First-principles data

| Formula | Case | Functional | Remark | E(+1/0) − E_v, 1L-WS2 [eV] | E(+1/-1) − E_v, 1L-WS2 [eV] |
|---|---|---|---|---|---|
| interstitial hydrogen near the interface between amorphous HfO2 and monolayer WS2 | 0.4 Å into the monolayer WS2 from interface 2, bonded to 1 O at charge +1, bonded to 1 Hf at charge -1 | r2SCAN+rVV10 | one site in one model; one charge is only metastable; the same calculation in HSE06 missed its lab check | 3.75 | 2.40 |